| formula | system | functional | carbon-zirconium distance in the transition-state geometry, for the bond that forms [Å] | aluminum-fluorine distance in the transition-state geometry, for the bond that forms [Å] | aluminum-carbon distance in the transition-state geometry, for the bond that breaks [Å] | lower bound on the imaginary frequency of the first-order saddle point [cm⁻¹] |
|---|---|---|---|---|---|---|
| β-ZrF4(100) | ligand transfer F* + Al(C2H5)3 → C2H5* + AlF(C2H5)2, which hands C2H5 to a top Zr atom (originally bonded to 6 F), 1.54 nm² cell | r2SCAN+rVV10 | 2.31 | 1.96 | 2.22 | 61 |